Calculated properties

r2SCAN gives Ta₃NbN₄O₄ [P1] a volume of 13.5 Å^3/atom. PET-OMat-S+D3(BJ) (machine-learned potential) gives a sheet of Mg2ZnCl6 [C2/m] (2 layers) a cleavage energy Ecl of 0.22 J/m². r2SCAN predicts that a neutral missing tantalum atom (VTa) (site 1 of 4) in Ta₃CN₂ [Pmm2] (calculated in a cell of 24 atoms) has a DOS within ~0.4 eV of EF of 0.308 states/eV per atom. PET-OMat-S (machine-learned potential) predicts that neutral interstitial indium (Inᵢ) in InGa₂AlSb₄ [R3m] (32-atom simulation cell, with respect to the elemental phases) has a formation energy of 1.26 eV. SevenNet-0 (machine-learned potential) predicts that D1a WNi₄(110) surface (12.0 Å thick layer) has an E_surf of 2.27 J/m². PBEsol gives TaNbC₂(110) surface [P4/mmm] (4.5 Å thick layer) an E_surf of 1.93 J/m². In the lab, Hf2S (P63/mmc) shows a = 3.37, c = 11.79 Å (anti-2Ha-NbS2 type). PBEsol gives Hf₂S [P6₃/mmc] an a of 3.342 Å and a c of 11.66 Å. r²SCAN+rVV10 predicts that a neutral missing indium atom (VIn) (next to 1 As and 3 P) in In₄P₃As [Amm2] (32-atom simulation cell, with respect to the elemental phases) (remark: doubtful: it includes the strain energy of another functional's geometry) has a formation energy of 4.49 eV. PBE0@PBE predicts that BN(110) surface [F-43m] (12.8 Å thick layer) has an ionisation energy of 7.97 eV. PET-OMAD-S (machine-learned potential) predicts that In₂GaSb₃(010) surface [Imm2] (20.3 Å thick layer) has an E_surf of 0.44 J/m². PBEsol gives HfTiZr2O8 [C222] an average distance between Ti and its 6 nearest neighbours of 1.976 Å. PBEsol predicts that hcp Mg(0001) surface (5.2 Å thick layer) (remark: doubtful) has a DOS within ~0.2 eV of EF of 0.578 states/eV per atom. rev-vdW-DF2 gives Be₂Br₃Cl [Cm] a volume of 25.1 Å^3/atom. HSE06 predicts that an ultrathin sheet of Bi₃SbSeTe₅ [Cm] (3L) has a calculated electronic band gap of 0.58 eV. MACE-MPA-0 (machine-learned potential) predicts that NiCuAl₂ [P4/mmm] has a formation enthalpy of -0.43 eV per atom. LDA predicts that CoAgAl₂(110) surface [P4/mmm] (4.0 Å thick layer) has a calculated electronic band gap of 0.00 eV.